Simulation summary

- Ca2 Cl1 Cu1 O2 (R-3m): r2SCAN meta-GGA formation energy -2.4 eV atom⁻¹
- Ba1 Cs1 In2 Ru8 Sn5 Ta3 (Pmm2): r2SCAN meta-GGA (remark: the magnetic order is undecided) largest local moment 0.07 μB, magnetization 0.02 T, abs((N_↑ − N_↓)/(N_↑ + N_↓)) at E<sub>F</sub> 25 %